Computed values

- Sn$_{4}$Ge$_{9}$Si$_{3}$ (space group P3m1): MACE-MPA-0 (machine-learned potential) elastic constant C44 25.42 GPa, Poisson's ratio (Hill average) 0.302, Vickers hardness (empirical estimate) 4.393 GPa
- PbGeC$_{2}$ (space group P3m1): DFT (r2SCAN) elastic constant C44 76.45 GPa
- HfNbN$_{2}$ (space group P$\bar{6}$m2): PET-OMAD-S (machine-learned potential) elastic constant C44 126.7 GPa, Poisson's ratio (Hill average) 0.276, longitudinal speed of sound in a polycrystal 6.270 km/s, transverse speed of sound in a polycrystal 3.486 km/s, elastic Debye temperature 521.6 K
- Fe$_{2}$PtNi$_{9}$ (space group P4/mmm): MACE-MPA-0 (machine-learned potential) elastic constant C44 128.0 GPa
- Zn$_{4}$ZrP$_{2}$As$_{2}$ (space group P4/mmm): PET-MAD-S 1.6 (machine-learned potential) elastic constant C44 35.29 GPa
- LaYGeI$_{2}$ (space group R3m): PET-OMAD-S+D3(BJ) (machine-learned potential) elastic constant C44 16.09 GPa, Poisson's ratio (Hill average) 0.292
- Hg$_{2}$SSe (space group P6$_{3}$mc): Stillinger-Weber (force field) elastic constant C44 19.19 GPa, Poisson's ratio (Hill average) 0.340, longitudinal speed of sound in a polycrystal 3.314 km/s, transverse speed of sound in a polycrystal 1.631 km/s, elastic Debye temperature 182.8 K
- CdZnO$_{2}$ (space group P3m1): DFT (PBEsol) (remark: doubtful) elastic constant C44 18.00 GPa, Poisson's ratio (Hill average) 0.403, longitudinal speed of sound in a polycrystal 4.863 km/s, transverse speed of sound in a polycrystal 1.961 km/s, elastic Debye temperature 275.6 K
- Ga$_{2}$TeSe (space group P6$_{3}$mc): PET-MAD-S 1.6+D3(BJ) (machine-learned potential) elastic constant C44 9.69 GPa, Poisson's ratio (Hill average) 0.239
- In$_{2}$SbP (space group P3m1): DFT (PBE) elastic constant C44 18.74 GPa, Poisson's ratio (Hill average) 0.290, longitudinal speed of sound in a polycrystal 3.812 km/s, transverse speed of sound in a polycrystal 2.074 km/s, elastic Debye temperature 218.6 K
- Ti$_{3}$CN$_{2}$ (space group P$\bar{3}$m1): PET-MAD-S 1.6 (machine-learned potential) elastic constant C44 188.9 GPa
- Al$_{5}$GaN$_{6}$ (space group P31m): SevenNet-l3i5 (machine-learned potential) elastic constant C44 103.0 GPa, Poisson's ratio (Hill average) 0.257, Vickers hardness (empirical estimate) 16.80 GPa, longitudinal speed of sound in a polycrystal 9.592 km/s, transverse speed of sound in a polycrystal 5.485 km/s, elastic Debye temperature 820.8 K
- SrBi$_{2}$O$_{6}$ (space group P$\bar{3}$1m): r2SCAN+rVV10 elastic constant C44 39.63 GPa, Poisson's ratio (Hill average) 0.305, longitudinal speed of sound in a polycrystal 4.432 km/s, transverse speed of sound in a polycrystal 2.347 km/s, elastic Debye temperature 311.4 K
- NaCuCl$_{2}$ (space group P3m1): PET-OMat-S+D3(BJ) (machine-learned potential) elastic constant C44 1.84 GPa
- hexagonal C₂GaV (space group P6₃mc, no. 186): PET-OMAD-S (machine-learned potential) elastic constant C44 53.01 GPa, Poisson's ratio (Hill average) 0.345, longitudinal speed of sound in a polycrystal 6.844 km/s, transverse speed of sound in a polycrystal 3.327 km/s, elastic Debye temperature 489.2 K
- Th$_{5}$Bi$_{3}$ (space group P6$_{3}$/mcm): PET-OMat-S (machine-learned potential) (remark: doubtful: the cell is unstable against strain in DFT) elastic constant C44 19.77 GPa, Poisson's ratio (Hill average) 0.334
- YGe$_{2}$TaO$_{8}$ (space group I$\bar{4}$): DFT (PBEsol) elastic constant C44 66.92 GPa, Poisson's ratio (Hill average) 0.324, longitudinal speed of sound in a polycrystal 6.768 km/s, transverse speed of sound in a polycrystal 3.452 km/s, elastic Debye temperature 525.6 K
- In$_{3}$SbBi$_{2}$ (space group P3m1): SevenNet-l3i5 (machine-learned potential) elastic constant C44 9.71 GPa
- Ga4Al3P7 (space group R3m): PET-OMAD-S (machine-learned potential) elastic constant C44 38.34 GPa, Poisson's ratio (Hill average) 0.269, Vickers hardness (empirical estimate) 6.631 GPa
- Cd$_{3}$HgSTe$_{3}$ (space group R3m): DFT (PBEsol) elastic constant C44 12.53 GPa, Poisson's ratio (Hill average) 0.354, longitudinal speed of sound in a polycrystal 3.164 km/s, transverse speed of sound in a polycrystal 1.505 km/s, elastic Debye temperature 159.3 K
- α-LiGaO2 (space group R-3m): MACE-MPA-0 (machine-learned potential) elastic constant C44 56.85 GPa
- YScN$_{2}$ (space group P4/mmm): PET-OMat-S (machine-learned potential) elastic constant C44 135.5 GPa, Poisson's ratio (Hill average) 0.195, longitudinal speed of sound in a polycrystal 8.228 km/s, transverse speed of sound in a polycrystal 5.065 km/s, elastic Debye temperature 703.4 K
- Pt6GeGa2 (space group P-6): PET-MAD-S 1.6 (machine-learned potential) elastic constant C44 57.12 GPa, highest zone-centre vibration of the computed cell 249.3 cm⁻¹, Poisson's ratio (Hill average) 0.437
- BaAl$_{2}$TiO$_{6}$ (space group R$\bar{3}$): MACE-MPA-0 (machine-learned potential) elastic constant C44 17.28 GPa, highest zone-centre vibration of the computed cell 630.1 cm⁻¹, Poisson's ratio (Hill average) 0.317, longitudinal speed of sound in a polycrystal 6.370 km/s, transverse speed of sound in a polycrystal 3.295 km/s, elastic Debye temperature 456.0 K